When the reaction Sc(Me-amd)3* → Sc(Me-amd)2* + Me-amd* on Al/Sc-terminated Al3Sc(111) precovered with 10.3 Sc per nm² (2.03 nm² cell, Me-amd: N,N'-dimethylacetamidinate) is calculated with optB88-vdW//rev-vdW-DF2 (remark: the same calculation in rev-vdW-DF2 missed its lab check on clean surfaces' barriers; the surface itself rearranges; the program warned about an electronic state), the activation barrier from the adsorbed reactant is 0.24 eV, the energy of the transition state relative to the gas-phase reactant is -7.07 eV and the energy of the transition state less that on the clean surface, both relative to the gas is -4.47 eV.
We ran r2SCAN on an O atom (bonded to 2 In and 1 Ga; 3.52 Å from the defect) at an O vacancy holding two H (charge 0; as two H on metals; the missing O was bonded to 3 In; nearest metals In at 2.1 Å, In at 2.2 Å, In at 2.2 Å, In at 3.0 Å and In at 3.4 Å) in amorphous In-Ga-Zn-O (In:Ga:Zn = 4:1:1) (remark: not checked against measurements; a learned potential made the glass; with the core hole its sign may differ) and found that its initial-state O 1s binding-energy shift (relative to its element's mean in the defect-free film) is -0.22 eV and its initial-state O 1s binding-energy shift (relative to the same atom without the defect) is 0.01 eV.
When Y incorporated on the La sublattice adjacent to Si incorporated on the La sublattice (YLa–SiLa) in A-type lanthanum oxide (charge 0, spin 1/2, about Cs symmetry, nucleus: La with 7 O at 2.35 to 2.76 Å, 3.98 Å from the atom with the most spin, mean of 2 alike) is calculated with HSE06 (remark: this charge is never the stable one; the isotropic part lacks core polarization), the principal ¹³⁹La hyperfine value (smallest in size) is 24.4 MHz, the principal ¹³⁹La hyperfine value (middle in size) is 25.4 MHz and the principal ¹³⁹La hyperfine value (largest in size) is 26.0 MHz.
When Er-doped polar orthorhombic HfO$_{2}$ (Pca2₁) with Er on 6.25% of cation sites and charge-compensating vacancies on 1.56% of O sites ((111) thin film, in-plane biaxial strain 0%, one Hf$_{30}$Er$_{2}$O$_{63}$ quasirandom supercell, homogeneous ferroelectric switching along the polar/spacer layer-exchange path) is calculated with LDA (remark: the same calculation in r2SCAN+rVV10 missed its lab check; real films switch at far lower fields), the intrinsic coercive field from the path's steepest slope (forward) is 14.1 MV/cm and the intrinsic coercive field from the path's steepest slope (backward) is 11.6 MV/cm.
When a substitutional Se dopant adjacent to a substitutional Sb dopant (SeSi–SbSi) in silicon-I (most stable configuration of each charge state) is calculated with HSE06, the transition level above the valence band top at a hydrostatic volume change of -1.5% (+1/0) is 1.008 eV, the transition level above the valence band top at a hydrostatic volume change of +1.5% (+1/0) is 1.028 eV, the transition level above the valence band top at -2% biaxial strain in the (001) plane in the most favourable orientation (+1/0) is 0.858 eV, the transition level above the valence band top at -1% strain under uniaxial stress along [110] in the most favourable orientation (+1/0) is 0.942 eV and the transition level above the valence band top at +1% strain under uniaxial stress along [110] in the most favourable orientation (+1/0) is 0.990 eV.
When an O vacancy with added F near the interface of SiO$_{2}$ on the polar faces of Al$_{0.25}$Ga$_{0.75}$N (1.0 Å into a-SiO$_{2}$ from interface 1, where SiO$_{2}$ meets the metal-polar (0001) face of Al$_{0.25}$Ga$_{0.75}$N) is calculated with HISS (remark: one site in one model; the same calculation in HSE06 missed its lab check), the transition level above valence band of Al0.25Ga0.75N (+1/-1) is 4.00 eV.
We ran HSE06 on a Zn monovacancy adjacent to Sn incorporated on the Zn sublattice (VZn–SnZn) in wurtzite zinc oxide (P6$_{3}$mc) (most stable configuration of each charge state) (remark: not checked against measurements) and found that its transition level above valence band (+2/+1) is 0.11 eV, its pressure coefficient of the transition level's height above the valence band (+2/+1) is -14 meV/GPa and its pressure coefficient of the transition level's depth below the conduction band (+2/+1) is 30 meV/GPa.
We ran r2SCAN on HSE06 geometries on Sn incorporated on the P sublattice (SnP) in zinc-blende gallium phosphide (charge 0, spin 1/2, about C1 symmetry, nucleus: Ga with 3 P at 2.35 to 2.36 Å and 1 Sn at 2.52 Å, 2.52 Å from the atom with the most spin) and found that its net spin on the atom (in its Voronoi cell) is 0.002 electrons.
When the reaction Ni(cyclo[CCHCHCHCH])(CH2CHCH2)* → Ni(CH2CHCH2)* + cyclo[CCHCHCHCH]* on Ni/Si-terminated NiSi(010) (axes b < a < c) is calculated with harmonic transition-state theory on rev-vdW-DF2 (remark: this method missed its lab check on barriers; an adsorbate's ring lies on the surface, and has nearly left its metal), the log10 of the forward rate constant in s⁻¹ (200 °C) is 9.1, the log10 of the forward rate constant in s⁻¹ (300 °C) is 9.8 and the log10 of the forward rate constant in s⁻¹ (400 °C) is 10.2.
When a surface Ir atom (bonded to 9 Ir, and to Cl of the adsorbate; 1.2 Å below the adsorbate-free surface's top heavy atom; one of 3 alike) beside reacted SnCl4 (split into ClSn (on Ir) and 3 × Cl (on Ir)) on Ir(111)-(2×2) with 0.25 ML of O in fcc sites (coverage 0.98 × 10¹⁴ cm⁻²) is calculated with PBEsol ΔSCF on r2SCAN+rVV10 geometries (remark: its lab check passed, but had no case like this; other products may be lower), the core-level Ir 4f7/2 binding energy (from the Fermi level, calibrated to one measured line) is 60.52 eV and the core-level Ir 4f7/2 binding-energy shift (relative to the substrate's own line) is -0.28 eV.
When a bilayer of GaSe-type Ga2SSe (S-Ga-Ga-Se from the bottom) on ZrS2 in AbC CbbC stacking (stacking listed bottom to top, anions in uppercase, layers strained to a common in-plane lattice constant) is calculated with optB86b-vdW (remark: not checked against measurements; sensitive to the choice of valence shells), the energy relative to AbC AccA stacking is 70.41 meV per unit cell and the interlayer spacing between the facing atomic planes is 3.580 Å.
When Ag incorporated on the Zn sublattice (AgZn) in MgZn$_{7}$Se$_{8}$ (F-43m) (ordered alloy, Wyckoff position 4b, coordinated by 4 Se at an average distance of 2.47 Å) is calculated with HSE06, the distance from the Ag atom to its nearest neighbour, Se (charge 0) is 2.57 Å, the displacement of the Ag atom from the lattice site (charge 0) is 0.01 Å, the distance from the Ag atom to its nearest neighbour, Se (charge -1) is 2.58 Å and the displacement of the Ag atom from the lattice site (charge -1) is 0.04 Å.
When the reaction Mo(NH2)(PF3)4* → Mo(NH)(PF3)4* + H* on Mo/N-terminated β-Mo2N(001) is calculated with harmonic transition-state theory on rev-vdW-DF2 (remark: this method missed its lab check on barriers; a bond is so stretched that an adsorbate may be little more than its pieces), the log10 of the backward rate constant in s⁻¹ (300 °C, per site at unit coverages) is 2.5.
We ran r2SCAN+rVV10 on 4H-SiC(11-20) + 11.2 HF/nm² (adsorbed on the bare surface) (1.07 nm² surface cell) (remark: a rebuilt layer, which a real surface needn't reach; this method missed its lab check on level shifts) and found that its shift of the vacuum level from the unmodified surface (against the potential deep in the slab) is 0.84 eV.
We ran HSE06-D3(BJ)//r2SCAN+rVV10 on the reaction BCl2* + H* → BCl* + HCl(g) (elimination from an adsorbed fragment; the group's Cl leaves with the other site's H, and its B atom bonds to that site) at neighbouring atoms of two dimers in one row (Ge-BCl2 and Ge-H) on otherwise hydrogen-covered germanium (001)-(2×1) surface (2.56 nm² surface cell) (remark: not checked against measurements) and found that its reaction energy (to the separated products) is 2.31 eV, its reaction energy (to the adsorbed products, before desorption) is 2.05 eV and its desorption energy of the gaseous product is 0.26 eV.
When a (001) superlattice of perovskite SrTiO3 and SrHfO3 (2 and 2 cation planes in turn, stress-free, space group Pmc21) is calculated with r2SCAN+rVV10 (remark: not checked against measurements), the effective coordination number of Ti is 5.3, the largest displacement of Ti from its ideal site is 0.19 Å, the mean bond length of Hf is 2.065 Å, the shortest bond of Hf is 2.048 Å, the effective coordination number of Hf is 6 and the largest displacement of Hf from its ideal site is 0.08 Å.
We ran r2SCAN+rVV10 on an isolated Mn adatom on strained Au(111) (in-plane ε$_{xx}$ = ε$_{yy}$ = −3%) (remark: this method missed its lab check on metal adatoms; probably depends on the cell's size; one such structure, met by chance) and found that its adsorption energy from the free atom, once it has entered or rearranged the surface is -3.003 eV.
We ran rev-vdW-DF2 on the TS for B penetration into the Al/Rh-terminated RhAl(110) surface (boron coverage 1.3 nm⁻², connecting the most favorable sites at most 2.15 Å and 2.15–4.3 Å beneath the surface) and found that its vibrational frequency of B in the fixed host (lower of two modes across the path) is 617 cm⁻¹ and its vibrational frequency of B in the fixed host (higher of two modes across the path) is 696 cm⁻¹.
We ran PBE0-D3(BJ)/SMD//B3LYP-D4 on the aqueous Si-N bond-breaking etch reaction between two HF molecules and the Si(NHSiH$_{3}$)(NH$_{2}$)$_{2}$-NH$_{2}$ cluster model of SiN_x (3 more waters included explicitly, 1 mol dm⁻³ etchant with its components already associated, proceeds associatively) (remark: this method missed its lab check) and found that its Gibbs energy of the third transition state relative to the separated reactants (Si-O forms and H transfer, 25 °C) is -31.8 kJ/mol, its Gibbs energy of the fourth intermediate relative to the separated reactants (adduct, 25 °C) is -61.2 kJ/mol, its Gibbs energy of the fifth intermediate relative to the separated reactants (adduct, 25 °C) is -52.6 kJ/mol, its Gibbs energy of the fourth transition state relative to the separated reactants (H transfer, 25 °C) is -49.5 kJ/mol, its Gibbs energy of the sixth intermediate relative to the separated reactants (adduct, 25 °C) is -111.4 kJ/mol and its Gibbs energy of the fifth transition state relative to the separated reactants (Si-N breaks, 25 °C) is -75.0 kJ/mol.
We ran r2SCAN on a Ga atom (bonded to 4 O; 3.90 Å from the defect) at interstitial H (charge +1; as a hydroxyl; nearest metals Zn at 2.3 Å, Ga at 2.4 Å, Ga at 2.9 Å, Zn at 3.0 Å and Ga at 3.1 Å) in amorphous Ga-Zn oxide (Ga:Zn = 2:1) (remark: not checked against measurements; a learned potential made the glass; includes a lasting rearrangement of the glass; without the cell's charged background, about 0.2 eV higher per unit of positive charge; with the core hole its sign may differ) and found that its initial-state Ga 1s binding-energy shift (relative to its element's mean in the defect-free film) is 0.69 eV and its initial-state Ga 1s binding-energy shift (relative to the same atom without the defect) is 0.07 eV.
We ran r2SCAN on a Zn atom (neighbours O at 1.90, 2.01 and 2.17 Å; H at 1.63 Å; nearest metal Zn at 2.62 Å; 1.63 Å from the defect) at an O vacancy holding two H (charge 0; as two H on metals; the missing O was bonded to 1 Ga and 3 Zn; nearest metals Ga at 1.6 Å, Zn at 2.1 Å, Zn at 2.2 Å, Zn at 3.0 Å and Zn at 3.5 Å) in amorphous ternary oxide containing gallium and zinc in a mole ratio of 1 to 5 (remark: not checked against measurements; a learned potential made the glass; includes a lasting rearrangement of the glass; with the core hole its sign may differ) and found that its initial-state Zn 1s binding-energy shift (relative to its element's mean in the defect-free film) is 0.21 eV and its initial-state Zn 1s binding-energy shift (relative to the same atom without the defect) is 0.07 eV.
We ran r2SCAN on Mn migration by the interstitial mechanism in cubic Y2O3 (Ia-3) (path: the lowest for long-range travel, charge +3) (remark: depends on the cell's size; a rival form or path lies close; the supercell may bias an open shell's anisotropy; not checked against measurements) and found that its lowest principal value of the saddle's elastic dipole less the ground state's orientation average (positive if it expands the crystal) is -16.4 eV, its middle principal value of the saddle's elastic dipole less the ground state's orientation average (positive if it expands the crystal) is -3.0 eV and its highest principal value of the saddle's elastic dipole less the ground state's orientation average (positive if it expands the crystal) is 7.9 eV.
We ran transition-state theory on r2SCAN+rVV10 on the reaction O-GaMe2* + H2O2 → O-GaMe(OMe)* + H2O (oxidant's insertion; following O-H* + GaMe3 → O-GaMe2* + CH4; the grafted Ga is bonded to one O and one OH of the surface) on OH-terminated β-Ga$_{2}$O$_{3}$(010) with 5.8 terminal OH/nm² plus 5.8 bridging OH/nm² (1.37 nm² surface cell) (remark: not checked against measurements) and found that its log10 of the rate constant of crossing the barrier in s⁻¹ (from the adsorbed state, 400 °C) is 6.1.
When Si on In's site next to Zn on In's site in bixbyite In2O3 (Ia-3) (charge 0, C1 symmetry, further mode above the host's phonon bands: the highest of 2, largest on an O with 3 In as neighbours) is calculated with r2SCAN (remark: the structure may be metastable in r2SCAN), the harmonic wavenumber is 682 cm-1.